Simulation summary

1. Hf0.66Al0.34O1.83 glass: r²SCAN+rVV10 (remark: a learned potential made the glass; this method failed its lab check; its conductivities tend to be low) Allen-Feldman thermal conductivity at 300 K 0.851 W/(m K), thermal diffusivity at 300 K 0.336 mm²/s
2. amorphous Sn49Al40In11 oxide: r²SCAN+rVV10 (remark: a learned potential made the glass; this method failed its lab check; its conductivities tend to be low) Allen-Feldman thermal conductivity at 300 K 0.863 W/(m K), thermal diffusivity at 300 K 0.345 mm²/s